First-principles data

At the GGA-PBE level, a 2D slab of ordered In₀.₅Ga₀.₅Se shows a cell parameter a of 3.943 Å, a mean nearest-neighbour distance of 2.594 Å, a thickness d from the bottommost to the topmost atom of 5.130 Å and a mean Ga–neighbor distance (4 nearest neighbors) of 2.569 Å.